Compound & Space group & System & Method & Remark & net magnetic moment μ [μB/atom] & experiment \\
\hline
PdNi2Cd & P4/mmm & - & LDA (VWN) & - & 0.22 & - \\
Ti2PtAl3 & P6_3/mmc & - & hybrid DFT (HSE06) & doubtful & 0.39 & - \\
VSi4C5 & R3m & - & PBEsol+SOC & - & 0.04 & - \\
Co3Pd2Ge3 & P3m1 & - & hybrid DFT (HSE06) & - & 0.62 & - \\
Cs2Li2RhO4 & Immm & +2% (001) biaxial strain & DFT (PBEsol) & - & 0.11 & - \\
Co2NiPt2 & R3m & - & DFT-LDA & - & 1.00 & - \\
InMnVF6 & P-31c & - & WC & - & 0.78 & - \\
Co4Pd3Ni3 & P3m1 & +1% uniaxial strain along [11-20] & BEEF-vdW & - & 0.98 & - \\
Fe3CoPd4 & P4/mmm & - & DFT (PBEsol) & - & 1.49 & - \\
Co2PtNi3 & P3m1 & -3.6% (0001) biaxial strain & DFT (r2SCAN) & - & 1.01 & - \\
MnCo2Al2Ga2 & P4mm & - & DFT-LDA & - & 0.20 & - \\
FeRhAu & P4/nmm & - & DFT (r2SCAN) & doubtful: it relaxed to a cell whose proportions differ from the given one's by over 8% & 1.43 & - \\
BaMn2NP & Cmcm & at 5 GPa & mBEEF & not the ground state; doubtful: the result may owe much to the strain of another method's geometry & 0.87 & - \\
Pd2PtNi9 & P4/mmm & - & v2-sregTM & - & 0.64 & - \\
FeIr2 & Fmmm & - & DFT (r2SCAN) & - & 0.00 & - \\
Cr3Zn3O8 & R-3m & parallel spin alignment & DFT-LDA & - & 0.57 & - \\
Fe3Ir13 & Amm2 & - & DFT-LDA & - & 0.36 & - \\
NiAu & R-3m & at the lattice parameters of PdAu & DFT (PBEsol) & - & 0.27 & - \\
Fe3Sn2Ge & P6/mmm & spins 120° order & DFT (PBEsol) & - & 0.00 & - \\
MnIr2Al4 & R-3m & - & r2SCAN+rVV10 & - & 0.48 & - \\
Ti3Cr2C2N3 & I4mm & - & DFT-LDA & - & 0.28 & - \\
bcc Fe & - & uniaxially strained by -1.6% along [111] & MVS & - & 2.62 & unstrained Fe (Im-3m): saturation moment per atom = 2.22 μB (ground state) \\
ε-Co & P4_132 & -3% (110) biaxial strain & hybrid DFT (HSE06) & - & 1.89 & unstrained Co (hexagonal, P63/mmc): saturation moment per atom = 1.71 μB (low temperature) \\
Fe2Ga2O5 & P-3m1 & ferromagnetic (11-20) sheets with alternating magnetization & r2SCAN-L & - & 0.00 & - \\
UAs & Pm-3m & - & WC & - & 1.31 & - \\
Zr4TiAl3 & Fmmm & - & DFT (PBEsol) & - & 0.02 & - \\
CsScMnI6 & P312 & - & DFT-LDA & - & 0.56 & - \\
NbCu7 & Fm-3m & +0.8% (001) biaxial strain & DFT (PBEsol) & doubtful: a missing or small moment may come from starting with too little spin, or none & 0.00 & - \\
CoFeAl & I4mm & - & DFT-LDA & - & 1.00 & - \\
Zn2V3MnO8 & R-3m & +1.5% biaxial strain in the (0001) plane & DFT (r2SCAN) & - & 0.71 & - \\
Pu3Al & P4mm & - & GAM & - & 0.00 & - \\
Fe3Ni & Immm & - & DFT (PBEsol) & - & 2.06 & - \\